Computed values

[DFT (PBE)] (101) Li4WO4 surface (I4/m, no. 87), film 5.9 angstroms in thickness: γ_surf = 0.4 J m⁻²
[DFT (PBE)] (11-20) Si3GeSn2 surface (P3m1, no. 156), 8.4 Å slab, dangling bonds saturated with H: E_vac − E_CBM = 3.5 eV
[r2SCAN meta-GGA] ferroselite (iron diselenide), (100)-oriented surface, film 7.1 angstroms in thickness (remark: doubtful): electron work function = 4.9 eV
[DFT-LDA] (110) AgCuAl2 surface (P4mm, no. 99), film 7.9 angstroms in thickness (remark: doubtful: it includes the strain energy of another functional's geometry): γ_surf = 1.3 J m⁻²
[PET-OMat-S (machine-learned potential)] TaAsBr, neutral point defect Vac_As in a sheet, relative to the pure elements, supercell of 36 atoms: E_f = 1.5 eV
[HSE06 hybrid DFT] Ca3AsCl3 (Pm-3m): calculated widest gap in the density of states around EF = 2.785 eV, calculated gap between the highest occupied and lowest unoccupied levels = 2.785 eV
[PET-OMAD-S (machine-learned potential)] SnSi2Ge3 (P3m1, no. 156): bulk modulus B = 64 GPa
[PW91] (100) monoclinic gallium(III) oxide surface, film 17.9 angstroms in thickness: ionization potential (IP) = 7.1 eV
[DFT (PBEsol)] TaSi2 (I4/mmm), (001) surface, 8.2 Å film: electron work function = 4.2 eV; vs measured: TaSi2 (P6222): work function = 4.71 eV (298 K)
[PBE+D3(BJ)] Cd5ZnO6 (P-3m1, no. 164), neutral point defect Vac_Cd (site 1 of 3), relative to the pure elements, supercell of 36 atoms (remark: doubtful: it includes the strain energy of another functional's geometry): E_f = 4.1 eV
[DFT (PBE)] BiTaS4 (Cm, no. 8), free-standing 2D crystal, 4-layer stack: electron work function = 6.1 eV
[MS2] ordered Ta0.5Nb0.5C (P3m1, no. 156), neutral point defect Vac_Ta, relative to the pure elements, supercell of 36 atoms (remark: doubtful: it includes the strain energy of another functional's geometry): E_f = 4.3 eV